Simulation summary

ordered MoS1.5Se0.5 (No. 11)
functional: PET-OMat-S+D3(BJ) (machine-learned potential)
cell volume per atom: 18.1 A^3/atom

ordered LiTa0.5Nb0.5O3 (No. 146), R3 ordering, 77% unlike pairs
functional: MACE-MPA-0 (machine-learned potential)
cell volume per atom: 11.2 A^3/atom

PtPd2NiSi4 (No. 6)
functional: PBEsol
cell volume per atom: 14.0 A^3/atom

YCu4Al8 (No. 139), under uniaxial strain of +1.5% in the [110] direction
functional: PET-OMAD-S (machine-learned potential)
cell volume per atom: 15.0 A^3/atom